We ran PET-OMAD-S (machine-learned potential) on a (100)-oriented surface of hafnium vanadium silicide (HfVSi) (P4/nmm) (5.4 Å thick layer) and found that its γ_surf is 2.6 J m-2.